Q: What does DFT-PBEsol give for In3Al4P4As3 (R3m) (under 4.5 GPa pressure)?
A: The cell volume per atom is 22.3 Å3/atom.

Q: What does PET-OMat-S (machine-learned potential) give for Pb2CaB2Se6 (C2/m)?
A: The cell volume per atom is 28.3 Å3/atom.

Q: What does DFT (LDA) give for L10 NiFe?
A: The calculated band gap is 0.00 eV.

Task: estimate the PBE0-1/3 result for Li4CdN2 (C2/m) (-1.2% equibiaxial strain in (0001)).
Answer: calculated band gap 2.66 eV

Q: What does DFT-r2SCAN give for Sr2SH2 (P-3m1) (+6.75% [1-100]/[0001] shear strain)?
A: The onset of the high-absorption region (α ≥ 10/μm) is 3.607 eV, the reflectivity at 589 nm is 12.52 %, the refractive index n (λ = 589 nm) is 2.095, the Im(ñ) at 589 nm is 0.000, the refractive index n (λ = 193 nm) is 2.154 and the Im(ñ) at 193 nm is 1.170.

Task: estimate the DFT-HSE06 result for K2Sn4SeS7 (P1) (+3% equibiaxial strain in (010)).
Answer: longest K–X distance (X = first-shell neighbor) 4.083 Å

Task: estimate the DFT-PBEsol result for HfNbCGe (P-3m1) ((11-20) biaxial strain, ε_∥ = +2.4%, ε_⊥ = 0).
Answer: calculated band gap 0.00 eV

Q: What does rVV10 give for C8H9NOSe (P-1) (under 1.5 GPa pressure)?
A: The hole effective mass m_h* harmonically averaged over directions is 3.365 m_0.

Q: What does PET-OMat-S (machine-learned potential) give for TaIr2Al3 (P4/mmm)?
A: The cell volume per atom is 14.8 Å3/atom.

Q: What does PET-OMat-S (machine-learned potential) give for RuAl3Co2 (P3m1)?
A: The heat of formation is 0.00 eV atom⁻¹.

Task: estimate the DFT-HSE06 result for Ca2MnI6 (P-31m) (at 0.5 GPa).
Answer: highest spin magnetic moment among all atomic sites 4.637 Bohr magnetons

Task: estimate the HISS result for Fe2Al3Si (Fd-3m).
Answer: electronic DOS in a window of about ±0.4 eV centered on the Fermi energy 0.263 states/eV per atom